DFT (r2SCAN) run on orthorhombic NbRuIrCo [Pmmm, no. 47], P = 3 GPa finished: density of states within about 0.2 eV of the Fermi energy = 0.766 states/eV per atom, ⟨v_F⟩ = 4.323 10⁵ m/s
DFT (r2SCAN) run on hexagonal ordered Mg0.5Zn1.5Pd [P6/mmm, no. 191] finished: density of states within about 0.2 eV of the Fermi energy = 0.304 states/eV per atom
DFT (r2SCAN) run on tetragonal FePt2Hg [P4/mmm, no. 123], at the lattice parameters of FePt2Zn finished: density of states within about 0.2 eV of the Fermi energy = 0.525 states/eV per atom, ⟨v_F⟩ = 5.223 10⁵ m/s, spin polarization P close to the Fermi level = -63.01 %, max. atomic spin moment m_s = 3.260 μB
DFT (r2SCAN) run on tetragonal La5Ag [P4/mmm, no. 123], +1% biaxial strain parallel to (110) finished: density of states within about 0.2 eV of the Fermi energy = 1.434 states/eV per atom, strain-induced change in total energy = 0.891 meV atom⁻¹, mean in-plane stress (negative in compression) = 0.321 GPa
DFT (r2SCAN) run on MoB [I41/amd] finished: density of states within about 0.2 eV of the Fermi energy = 0.312 states/eV per atom
DFT (PBEsol) run on tetragonal Hf5Pd3 [P4/mmm, no. 123] finished: density of states within about 0.2 eV of the Fermi energy = 0.798 states/eV per atom, G_VRH = 50.99 GPa, Hill-averaged Young's modulus = 137.1 GPa, stiffness matrix element C11 = 204.9 GPa, stiffness matrix element C12 = 102.3 GPa, stiffness matrix element C13 = 131.7 GPa
r2SCAN-L run on tetragonal CaRu2GeAs [I4mm, no. 107], under biaxial strain of +1% in the (100) plane, other dimensions fixed finished: density of states within about 0.2 eV of the Fermi energy = 0.555 states/eV per atom, strain-induced change in total energy = 2.539 meV atom⁻¹, mean in-plane stress (negative in compression) = 2.449 GPa
DFT (PBEsol) run on tetragonal CuNb2Sb3 [P-4m2, no. 115] finished: density of states within about 0.2 eV of the Fermi energy = 0.580 states/eV per atom, G_VRH = 82.42 GPa, Hill-averaged Young's modulus = 205.4 GPa, stiffness matrix element C11 = 207.3 GPa, stiffness matrix element C12 = 107.0 GPa, stiffness matrix element C13 = 84.90 GPa